Simulation summary

DFT-r2SCAN gives Cd2BN2Cl [#15] a ⟨d⟩ from the Cd site to its 3 NNs of 2.228 Å.
DFT-r2SCAN predicts that MgCdSe2 [#11] has a ⟨d⟩ from the Cd site to its 3 NNs of 2.557 Å.